At the r²SCAN+SOC level, Ta2RhAl3 [P63/mmc] shows an average DOS within approximately ±0.4 eV of the Fermi level of 0.549 states/eV per atom.
According to HSE06 hybrid DFT, TiNi2Cu [P4/mmm] has an average DOS within approximately ±0.4 eV of the Fermi level of 0.290 states/eV per atom.
According to HSE06 hybrid DFT, SrPd2Sb [Pmmn] has an average DOS within approximately ±0.4 eV of the Fermi level of 0.329 states/eV per atom.
According to HISS, Li3SrNb4O12 [Im-3] has an average DOS within approximately ±0.4 eV of the Fermi level of 0.131 states/eV per atom.